Computed values

rev-vdW-DF2 run on elementary step CH2C(O)CHNCH2O* + O* → CH2C(O)CHNCHO* + OH* on Cu(111) (remark: not checked against measurements) finished: reaction energy with each species adsorbed separately = -0.60 eV